Calculated properties

TiN(111), with a full layer of NH in the places of the next N versus amorphous Si3N4 with 4.3 NH2 and 4.3 NH per nm², initial uptake of MoF6 with no inhibitor, precursor at 10 Pa | transition-state theory on r²SCAN+rVV10 (no better than guessing on published processes) (remark: this method missed its lab check on sticking probabilities; first steps on ideal surfaces, not a film's selectivity; one patch of a glass that a learned potential made; the limits are for a further step that takes 1 s or no time; the slab has a lower form; this approach missed its lab check on selectivity; uptake on NH-covered TiN may be too high) | lower limit of log10 of the uptake rate on NH-covered TiN over that on Si3N4 (550 °C) 0.3 | upper limit of log10 of the uptake rate on NH-covered TiN over that on Si3N4 (550 °C) 1.7